{"compound": "Ag1 Lu1 Nb4 O12", "space_group": "P-1, triclinic", "method": "DFT (PBEsol)", "average volume per atom [Å³/atom]": 17.3}
{"compound": "S1 Se2 Te1 Zn4", "space_group": "Pm, monoclinic", "method": "DFT (PBEsol)", "average volume per atom [Å³/atom]": 22.8}
{"compound": "Nb2CP MAX phase", "method": "AM05", "average volume per atom [Å³/atom]": 13.4}
{"compound": "As3 Ga3 In2 N2", "space_group": "Imm2, orthorhombic", "method": "DFT (PBE)", "average volume per atom [Å³/atom]": 20.3}
{"compound": "Ge1 Si9 Sn6", "space_group": "R3m, rhombohedral", "system": "uniaxially strained by -1.5% along [11-20]", "method": "GFN1-xTB (tight binding)", "average volume per atom [Å³/atom]": 25.9}
{"compound": "Co2RuSi6", "space_group": "P-3m1", "method": "SevenNet-0 (machine-learned potential)", "average volume per atom [Å³/atom]": 13.6}
{"compound": "Hf1 Mo1 N4 W2", "space_group": "P-3m1, trigonal", "system": "under biaxial strain of -1.2% in the (11-20) plane", "method": "PET-MAD-S 1.6 (machine-learned potential)", "average volume per atom [Å³/atom]": 10.3}
{"compound": "Ge1 Si1", "space_group": "Pm, monoclinic", "system": "under biaxial strain of -1% in the (001) plane", "method": "DFT (PBE)", "average volume per atom [Å³/atom]": 21.7}